Computed values

r2SCAN with a full core hole run on amorphous Ga-Zn oxide (Ga:Zn = 2:1), O atom (neighbours Ga at 1.85 Å (which has 4 O), Ga at 1.87 Å (4 O), Ga at 2.20 Å (5 O), Zn at 2.28 Å (6 O)), defect-free, quenched sample 1, 1 eV broadening, energy scale calibrated to ZnO's measured peak (remark: not checked against measurements; a learned potential made the glass) finished: X-ray absorption cross section at the single peak of the oxygen K edge = 1.26 Mb
r2SCAN with half a core hole run on non-crystalline In-Ga oxide of metal composition In:Ga = 1:2, O atom (neighbours Ga at 1.79 Å (which has 4 O), Ga at 1.97 Å (5 O), In at 2.11 Å (6 O)), non-defective cell, melt-quench realization 7, spectrum broadened by 1 eV, photon energies calibrated using the experimental ZnO peak (remark: not checked against measurements; a learned potential made the glass) finished: O K-edge σ_abs at peak 1 of 4 = 1.06 Mb, O K-edge XAS peak cross-section (peak 2 of 4) = 1.06 Mb, O K-edge NEXAFS cross section at the 3rd of 4 maxima = 0.83 Mb, σ_peak (O K-edge, peak 4 of 4) = 0.55 Mb
r2SCAN with half a core hole run on amorphous In-Ga oxide (In:Ga = 2:1), O atom (neighbours Ga at 1.85 Å (which has 4 O), In at 2.08 Å (5 O), In at 2.31 Å (5 O); 2.19 Å from the defect) at an O vacancy (charge +2; the missing O was bonded to 2 In and 2 Ga; nearest metals In at 2.1 Å, Ga at 2.2 Å, In at 2.2 Å, Ga at 2.5 Å and Ga at 3.7 Å), 1 eV broadening, energy scale calibrated to ZnO's measured peak (remark: not checked against measurements; a learned potential made the glass) finished: O K-edge σ_abs at peak 1 of 3 = 1.12 Mb, O K-edge XAS peak cross-section (peak 2 of 3) = 0.90 Mb, O K-edge NEXAFS cross section at the 3rd of 3 maxima = 0.45 Mb
r2SCAN with a full core hole run on amorphous In-Ga-Zn oxide (In:Ga:Zn = 2:3:1), O atom (neighbours Ga at 1.86 Å (which has 4 O), Zn at 2.15 Å (5 O), In at 2.19 Å (5 O), In at 2.23 Å (6 O); 3.33 Å from the defect) at an O vacancy (charge 0; the missing O was bonded to 2 In and 2 Ga; nearest metals Ga at 1.7 Å, In at 1.9 Å, Ga at 2.6 Å, In at 2.7 Å and Ga at 3.6 Å), 1 eV broadening, energy scale calibrated to ZnO's measured peak (remark: not checked against measurements; a learned potential made the glass) finished: O K-edge σ_abs at peak 1 of 4 = 0.96 Mb, O K-edge XAS peak cross-section (peak 2 of 4) = 0.94 Mb, O K-edge NEXAFS cross section at the 3rd of 4 maxima = 0.62 Mb, σ_peak (O K-edge, peak 4 of 4) = 0.41 Mb
r2SCAN with a full core hole run on non-crystalline In-Zn oxide of metal composition In:Zn = 1:3, O atom (neighbours Zn at 2.06 Å (which has 3 O), In at 2.12 Å (5 O), In at 2.17 Å (5 O), In at 2.33 Å (6 O); 2.72 Å from the defect) at an O vacancy (charge 0; the missing O was bonded to 1 In and 3 Zn; nearest metals Zn at 1.6 Å, Zn at 1.8 Å, Zn at 1.8 Å, In at 2.6 Å and Zn at 3.1 Å), broadening width 1 eV, energies corrected to reproduce the experimental peak in ZnO (remark: not checked against measurements; a learned potential made the glass) finished: O K-edge σ_abs at peak 1 of 3 = 1.17 Mb, O K-edge XAS peak cross-section (peak 2 of 3) = 0.54 Mb, O K-edge NEXAFS cross section at the 3rd of 3 maxima = 0.66 Mb
LAK with a full core hole on r2SCAN geometries run on non-crystalline In-Zn oxide of metal composition In:Zn = 2:1, O atom (neighbours Zn at 1.88 Å (which has 4 O), In at 2.09 Å (5 O), In at 2.13 Å (6 O); 3.49 Å from the defect) at an O vacancy (charge +2; the missing O was bonded to 3 In; nearest metals In at 2.1 Å, In at 2.5 Å, In at 2.8 Å, Zn at 3.0 Å and Zn at 3.3 Å), broadening width 1 eV, energies corrected to reproduce the experimental peak in ZnO (remark: not checked against measurements; a learned potential made the glass; includes a lasting rearrangement of the glass) finished: O K-edge σ_abs at peak 1 of 4 = 0.87 Mb, O K-edge XAS peak cross-section (peak 2 of 4) = 0.76 Mb, O K-edge NEXAFS cross section at the 3rd of 4 maxima = 0.44 Mb, σ_peak (O K-edge, peak 4 of 4) = 0.47 Mb
LAK with a full core hole on r2SCAN geometries run on a-InGaZnO (In:Ga:Zn = 1:1:4), O atom (of a hydroxyl; neighbours Zn at 2.03 Å (which has 4 O), Zn at 2.12 Å (5 O), In at 2.14 Å (5 O); H at 0.995 Å; 1.0 Å from the defect) at interstitial H (charge +1; as a hydroxyl; nearest metals Zn at 2.4 Å, Zn at 2.4 Å, Zn at 2.4 Å, Zn at 2.6 Å and In at 2.7 Å), broadening width 1 eV, energies corrected to reproduce the experimental peak in ZnO (remark: not checked against measurements; a learned potential made the glass; includes a lasting rearrangement of the glass) finished: O K-edge σ_abs at peak 1 of 3 = 1.05 Mb, O K-edge XAS peak cross-section (peak 2 of 3) = 1.16 Mb, O K-edge NEXAFS cross section at the 3rd of 3 maxima = 0.41 Mb
r2SCAN with half a core hole run on amorphous Ga2O3 (a-Ga2O3), O atom (neighbours Ga at 1.85 Å (which has 4 O), Ga at 1.92 Å (5 O), Ga at 1.95 Å (5 O)), non-defective cell, melt-quench realization 8, spectrum broadened by 1 eV, photon energies calibrated using the experimental ZnO peak (remark: not checked against measurements; a learned potential made the glass) finished: O K-edge σ_abs at peak 1 of 3 = 1.36 Mb, O K-edge XAS peak cross-section (peak 2 of 3) = 0.86 Mb, O K-edge NEXAFS cross section at the 3rd of 3 maxima = 0.80 Mb
LAK with a full core hole on r2SCAN geometries run on a-InGaZnO (In:Ga:Zn = 1:3:2), O atom (neighbours Ga at 1.82 Å (which has 4 O), Ga at 1.88 Å (4 O), In at 2.11 Å (5 O)), non-defective cell, melt-quench realization 6, spectrum broadened by 1 eV, photon energies calibrated using the experimental ZnO peak (remark: not checked against measurements; a learned potential made the glass) finished: O K-edge σ_abs at peak 1 of 4 = 1.09 Mb, O K-edge XAS peak cross-section (peak 2 of 4) = 0.79 Mb, O K-edge NEXAFS cross section at the 3rd of 4 maxima = 0.58 Mb, σ_peak (O K-edge, peak 4 of 4) = 0.37 Mb
LAK with a full core hole on r2SCAN geometries run on amorphous In-Ga-Zn oxide (In:Ga:Zn = 2:1:1), mean spectrum of 64 random O atoms, defect-free, 1 eV broadening, energy scale calibrated to ZnO's measured peak (remark: not checked against measurements; a learned potential made the glass) finished: X-ray absorption cross section at the single peak of the oxygen K edge = 0.90 Mb
LAK with a full core hole on r2SCAN geometries run on a-InGaZnO (In:Ga:Zn = 2:1:3), mean spectrum of 8 random O atoms, non-defective cell, melt-quench realization 7, spectrum broadened by 1 eV, photon energies calibrated using the experimental ZnO peak (remark: not checked against measurements; a learned potential made the glass) finished: X-ray absorption cross section at the single peak of the oxygen K edge = 0.92 Mb
r2SCAN with a full core hole run on a-InGaZnO (In:Ga:Zn = 4:2:3), O atom (of a hydroxyl; neighbours In at 2.15 Å (which has 5 O), In at 2.34 Å (6 O), In at 2.52 Å (5 O); H at 0.978 Å; 0.98 Å from the defect) at interstitial H (charge +1; as a hydroxyl; nearest metals In at 2.6 Å, In at 2.7 Å, In at 2.8 Å, In at 2.9 Å and Ga at 3.1 Å), broadening width 1 eV, energies corrected to reproduce the experimental peak in ZnO (remark: not checked against measurements; a learned potential made the glass) finished: O K-edge σ_abs at peak 1 of 2 = 1.15 Mb, O K-edge XAS peak cross-section (peak 2 of 2) = 0.42 Mb
r2SCAN with a full core hole run on a-InGaZnO (In:Ga:Zn = 1:4:1), O atom (neighbours Ga at 1.87 Å (which has 4 O), Ga at 1.89 Å (5 O), Ga at 2.14 Å (6 O)), non-defective cell, melt-quench realization 6, spectrum broadened by 1 eV, photon energies calibrated using the experimental ZnO peak (remark: not checked against measurements; a learned potential made the glass) finished: O K-edge σ_abs at peak 1 of 4 = 1.09 Mb, O K-edge XAS peak cross-section (peak 2 of 4) = 0.70 Mb, O K-edge NEXAFS cross section at the 3rd of 4 maxima = 0.71 Mb, σ_peak (O K-edge, peak 4 of 4) = 0.40 Mb
r2SCAN with half a core hole run on non-crystalline In-Zn oxide of metal composition In:Zn = 1:2, O atom (of a hydroxyl; neighbours Zn at 2.07 Å (which has 5 O), Zn at 2.13 Å (4 O), In at 2.36 Å (6 O); H at 0.968 Å; 0.97 Å from the defect) at interstitial H (charge +1; as a hydroxyl; nearest metals Zn at 2.5 Å, Zn at 2.5 Å, Zn at 2.7 Å, Zn at 2.7 Å and In at 2.8 Å), broadening width 1 eV, energies corrected to reproduce the experimental peak in ZnO (remark: not checked against measurements; a learned potential made the glass) finished: O K-edge σ_abs at peak 1 of 4 = 1.07 Mb, O K-edge XAS peak cross-section (peak 2 of 4) = 1.05 Mb, O K-edge NEXAFS cross section at the 3rd of 4 maxima = 0.54 Mb, σ_peak (O K-edge, peak 4 of 4) = 0.53 Mb
r2SCAN with half a core hole run on a-InGaZnO (In:Ga:Zn = 3:1:1), O atom (neighbours Ga at 1.88 Å (which has 3 O), In at 2.07 Å (5 O), In at 2.10 Å (6 O); 2.94 Å from the defect) at an O vacancy (charge 0; the missing O was bonded to 2 In, 1 Ga and 1 Zn; nearest metals Ga at 1.4 Å, In at 2.0 Å, In at 2.2 Å, Zn at 2.6 Å and Ga at 3.2 Å), broadening width 1 eV, energies corrected to reproduce the experimental peak in ZnO (remark: not checked against measurements; a learned potential made the glass; it may ionize in a larger cell) finished: O K-edge σ_abs at peak 1 of 2 = 0.82 Mb, O K-edge XAS peak cross-section (peak 2 of 2) = 1.15 Mb
r2SCAN with a full core hole run on amorphous InGaZnO4 of low density (4.75 g/cm³), O atom (neighbours Ga at 1.85 Å (which has 4 O), Zn at 1.99 Å (4 O), In at 2.04 Å (5 O)), defect-free, quenched sample 6, 1 eV broadening, energy scale calibrated to ZnO's measured peak (remark: not checked against measurements; a learned potential made the glass) finished: O K-edge σ_abs at peak 1 of 4 = 1.04 Mb, O K-edge XAS peak cross-section (peak 2 of 4) = 0.77 Mb, O K-edge NEXAFS cross section at the 3rd of 4 maxima = 0.39 Mb, σ_peak (O K-edge, peak 4 of 4) = 0.45 Mb